First-principles data

HSE06 on r2SCAN+rVV10 geometries run on free-standing (011) slab of polar orthorhombic (Pca21) Hf0.5Zr0.5O2 with 8 cation layers, polar axis c, Hf and Zr in alternate planes, bare (remark: not checked against measurements; it may have no barrier to the lower form; only metastable; the k-mesh can miss a band edge) finished: ionisation energy (polarization's positive face) = 5.24 eV, ionisation energy (polarization's negative face) = 7.10 eV, electron affinity (polarization's positive face) = 1.51 eV, electron affinity (polarization's negative face) = 3.38 eV, calculated band gap (counting any surface states) = 3.72 eV
r2SCAN+rVV10 run on unsupported 10-cation-layer slab model of the rutile (P42/mnm) GeO2 (101) surface, bare (remark: not checked against measurements; the k-mesh can miss a band edge) finished: ionisation energy (mean of both faces) = 7.77 eV, electron affinity (mean of both faces) = 5.54 eV, calculated band gap (counting any surface states) = 2.22 eV
one-shot HSE06 on r2SCAN+rVV10 orbitals and geometries run on t-ZrO2 (001) slab in vacuum (P42/nmc, 4 cation layers), indexed on a 3.6 × 3.6 × 5.2 Å cell, with 2 H2O taken up on each face per 26 Å² cell (remark: this method missed its lab check; it may have no barrier to the lower form; sensitive to the arrangement of H; only metastable; the k-mesh can miss a band edge) finished: ionisation energy (from the bulk band edge, mean of both faces) = 6.09 eV